r²SCAN+rVV10 gives initially bare Cu(110), after adsorbing 11.2 N per nm² (0.72 nm² cell) (remark: a rebuilt layer, which a real surface needn't reach; from a provisional projection) an ICOHP averaged over the bonds from added N to its Cu neighbours (6 bonded, one or more over 0.6 Å higher than the N) of -2.69 eV and a bond order (ICOBI) averaged over the bonds from added N to its Cu neighbours (6 bonded, one or more over 0.6 Å higher than the N) of 0.32.